Calculated properties

formula; system; functional; remark; C_Q (e²qQ/h) of ⁶⁷Zn [MHz]
reduced-density amorphous InGaZnO4 (ρ = 4.75 g cm⁻³); "Zn atom (bonded to 4 O; 3.17 Å from the defect) at an O vacancy holding one H (charge +1; as H on metal; the missing O was bonded to 3 In; nearest metals In at 1.9 Å, In at 2.1 Å, In at 2.1 Å, Zn at 3.2 Å and Zn at 3.4 Å)"; LAK on r2SCAN geometries; "such values missed their lab check; a learned potential made the glass"; 28.2